Computed values

wurtzite GaN (space group P63mc), Mn on Ga's site next to Sc on Ga's site, charge +1, spin 3/2, about Cs symmetry, nucleus: Ga with 4 N at 1.93 to 1.97 Å, 3.19 Å from the atom with the most spin, mean of 2 alike by HSE06 (remark: the isotropic part lacks core polarization) → isotropic hf interaction constant a of ⁶⁹Ga 28.0 MHz, Ga-69 dipolar hyperfine constant A_dip (A∥ = A_iso + 2A_dip) 1.97 MHz